Calculated properties

When a substitutional boron impurity at the carbon site next to a substitutional boron impurity at the silicon site in 4H-silicon carbide (4H polytype, charge -1, spin 1/2, on the hexagonal site of Si and the quasi-cubic site of C, about Cs symmetry, nucleus: Si with 3 C at 1.89 to 1.91 Å and 1 B at 1.94 Å, 1.94 Å from the atom with the most spin) is calculated with DD-PBE0 on HSE06 geometries, the Voronoi spin population of the atom is 0.010 electrons.